Calculations on a restructured fluorinated rutile-TiO₂(110) slab with bridging and terminal F, 2.6 O per square nanometre each swapped for 2 F (1.15 nm^2 surface supercell) with r²SCAN+rVV10 (remark: a rebuilt layer, which a real surface needn't reach; from a provisional projection; sensitive to the slab's thickness) yield a mean F-Ti ICOHP (added F bonded to 2 Ti, with at least one of those over 0.6 Å above it) of -3.20 eV and a mean F-Ti bond order ICOBI (added F bonded to 2 Ti, with at least one of those over 0.6 Å above it) of 0.38.